Calculated properties

Crystal & Space group & Case & Method & Remark & Result \\
\hline
gaseous Cu(vtms) & - & name: (vinyltrimethylsilane)copper & binary-encounter-Bethe (BEB) theory on G0W0 levels//ωB97X-D3(BJ) & not checked against measurements & total electron ionization (EI) cross-section maximum 23.2 Å²; electron ionization (EI) cross-section peak energy 72 eV \\
amorphous In-Zn oxide (In:Zn = 5:1) & - & O atom (bonded to 3 In; 3.32 Å from the defect) at interstitial H (charge -1; as H on metal; nearest metals In at 1.9 Å, In at 2.0 Å, Zn at 2.7 Å, In at 3.2 Å and In at 3.4 Å) & r²SCAN & such values missed their lab check; a learned potential made the glass; usually not the lowest form at this charge & C_Q(¹⁷O) 5.84 MHz; asymmetry parameter of the nuclear quadrupole interaction 0.39 \\
In4AsP3 & P-43m & interstitial Ag, an ordered alloy & DD-RSH-CAM & a lower state may be missing; this method missed its lab check & maximum stable charge state 1 e; lowest stable charge state 0.00 e \\
rhombohedral lanthanum aluminate & - & nitrogen replacing oxygen complexed with strontium replacing lanthanum, charge +2, C1 symmetry & HSE06 at r2SCAN's lattice & - & average distance between the defect N atom and 2 neighboring O atoms 1.457 Å \\
amorphous In-Ga-Zn oxide (In:Ga:Zn = 1:1:2) & - & O atom (bonded to 1 Ga and 2 Zn; 2.84 Å from the defect) at an O vacancy holding two H (charge 0; as two H on metals; the missing O was bonded to 1 Ga and 2 Zn; nearest metals Ga at 1.9 Å, Zn at 1.9 Å, Zn at 2.1 Å, Zn at 3.1 Å and Ga at 3.3 Å) & r²SCAN & not checked against measurements; a learned potential made the glass; with the core hole its sign may differ & O 1s binding energy shift without final-state effects, relative to the O average in the defect-free film -0.33 eV; initial-state oxygen 1s core-electron binding energy minus that of the same atom without the defect 0.01 eV \\
disilicon dinitride oxide & Cmc21, No. 36 & cobalt replacing silicon, charge 0, spin 5/2, about C1 symmetry, nucleus: O with 1 Si at 1.60 Å and 1 Co at 1.78 Å, 1.78 Å from the atom with the most spin & r2SCAN on HSE06 geometries & - & CQ(¹⁷O) -3.19 MHz; local spin population from Voronoi analysis 0.290 electrons \\
amorphous InZnO_x (In/Zn = 1/1) & - & defect-free, quenched sample 5 & LAK ΔSCF on r2SCAN geometries & such values missed their lab check; a learned potential made the glass & change in mean BE(O 1s) − mean BE(In 3d) vs. crystalline In2O3 -0.08 eV; change in mean BE(O 1s) − mean BE(Zn 2p) vs. crystalline ZnO -0.53 eV \\
tantalum disilicide & P6222, No. 180 & rhodium replacing silicon & r²SCAN & - & q_Bader(Rh) -0.96 e; Rh site moment, m(Rh) 0 μ_B; relaxation volume 4.5 Å3; d_min(Rh-Si) 2.49 Å; d_min(Rh-Ta) 2.68 Å \\